Calculated properties

adlayer of CH₃C on aluminum-terminated ZrAl₃(110) with the D0₂₃ structure, surface cell area 1.47 nm²; r2SCAN+rVV10//rev-vdW-DF2 (remark: not checked against measurements; the surface itself rearranges); mean formation energy per adsorbate (9.5 per nm², against CH4(g) and H2(g)): 2.70 eV